Measurements on Ta2O5 (phase not stated) find a formation enthalpy of -489 kcal/mol (298 K). We ran r2SCAN on B-Ta2O5 in C2/c and found that its formation energy from the elements is -3.09 eV per atom.
When YNiGa in Pnma, No. 62 is calculated with r2SCAN, the flat-surface absorptance averaged over the solar spectrum is 41 %, the quasi-static Q_LSPR (−ε1/ε2) at 633 nm is 0.18, the optical reflectivity at a wavelength of 633 nm is 57 % and the light transmittance τv for a 10-nm-thick layer is 30 %.